DFT-LDA run on trigonal MgGeN2 in No. 156, -0.5% biaxial strain in the (0001) plane finished: V/N = 11.6 Å³/atom